{"compound": "γ-TiAl(110) slab with one Ag-for-Al substitution 5.5 Å from its Al-terminated surface", "system": "indices of the four-atom cell", "method": "r2SCAN+rVV10 on rescaled rev-vdW-DF2 geometries", "remark": "the same calculation in rev-vdW-DF2 missed its lab check on pure metals; the slab may have a lower magnetic state", "Ag-for-Al substitution energy vs. solid silver and aluminum [eV]": 1.09}
{"compound": "Si2ON2", "space_group": "Cmc21", "system": "Bi on Si's site", "method": "DFT (r2SCAN)", "N_unpaired (q = +1)": 0.0, "N_unpaired (q = 0)": 1, "N_unpaired (q = -1)": 0.0, "N_unpaired (q = -4)": 1, "on-site magnetic moment of Bi in the -4 charge state, integrated over the PAW sphere [Bohr magnetons]": 0.52}